Calculated properties

Crystal & Symmetry & Case & Method & Total spin moment m$_s$ of the cell [μB] & Largest local spin magnetic moment μ$_{spin}$ [μB] \\
\hline
MgCd$_4$Zn$_3$O$_8$ & P3m1, No. 156 & neutral Zn vacancy defect (Vac$_\text{Zn}$) (site 1 of 3), 48-atom cell & DFT-HSE06 & 2 & 0.694 \\
Mg$_5$Zn$_3$O$_8$ & I4/mmm, No. 139 & substitutional Cu on the Mg site (Cu$_\text{Mg}$) (site 2 of 2), 1 in 10 & PBEsol+U & 1 & 0.637 \\
BaLa2RuO6 & R-3 & Lu substituting for La, 1 in 8 & DFT-r2SCAN & 8 & 1.549 \\
K$_3$NaFe$_2$O$_8$ & P$\bar{3}$m1, No. 164 & substitutional Mn on the Fe site (Mn$_\text{Fe}$), 1 in 4 & MVS & 7 & 1.593 \\